First-principles data

Within N12, the (100) facet of V2WSi2 in P4/mbm (19.3 Å thick film) (remark: doubtful: it includes the strain energy of another functional's geometry) is found to have a surface energy γ of 2.87 J/m².

The (010) facet of Li5NBr2 in Immm (14.9 Å thick film) was studied in DFT-LDA (remark: doubtful: it includes the strain energy of another functional's geometry), where its surface energy γ equals 0.45 J/m².

Within PET-OMAD-S (machine-learned potential), the (010) facet of ordered K0.5Na0.5C in Pnma (5.4 Å thick film) is found to have a surface energy γ of 0.38 J/m².

Within r2SCAN meta-GGA, the (100) facet of MgNb2Ir2 in P4/mbm (7.6 Å thick film) is found to have a surface energy γ of 2.62 J/m².

The (11-20) facet of Ru3Pt2Ni in P3m1 (5.4 Å thick film) was studied in DFT (PBEsol), where its surface energy γ equals 2.94 J/m².

The (110) surface of CsRb4Br5 in I4/mmm (13.9 Å film) was studied in SCAN+rVV10 (remark: doubtful: it includes the strain energy of another functional's geometry), where its surface energy γ equals 0.15 J/m².

Within HISS, the (110) facet of Ti2Ru in Cmcm (8.9 Å thick film) (remark: doubtful: it includes the strain energy of another functional's geometry) is found to have a surface energy γ of 2.88 J/m².

Within SevenNet-l3i5 (machine-learned potential), the (010) facet of NaCoNi2O6 in C2/m (12.5 Å thick film) is found to have a surface energy γ of 1.04 J/m².

The (100) surface of BaZnTiSe4 in P4/nbm (8.1 Å film) was studied in vdW-DF-cx (remark: doubtful: it includes the strain energy of another functional's geometry), where its surface energy γ equals 0.34 J/m².

The (100) facet of ordered CdS0.6Te0.4 in Imm2 (4.3 Å thick film) was studied in HSE06 hybrid DFT, where its surface energy γ equals 0.23 J/m².

The (10-11) facet of Li2CaAg2P2 in R-3m (3.6 Å thick film) was studied in DFT (PBEsol), where its surface energy γ equals 1.21 J/m².

The (11-20) facet of ordered AlP0.75As0.25 in P3m1 (5.8 Å thick film) was studied in DFT (PBEsol), where its surface energy γ equals 0.90 J/m².